Calculated properties

formula; case; theory; mean Bader charge of Mg [e]; mean Bader charge of Hf [e]; mean Bader charge of O [e]
antipolar orthorhombic (Pbca) HfO2 with Mg on 6.25% of the cation sites and compensating vacancies on 3.12% of the O sites; clamped to the polar phase's (001) plane at -2% biaxial strain, in its own lowest orientation, one quasi-random Hf30Mg2O62 cell; r2SCAN+rVV10; 1.77; 2.72; -1.37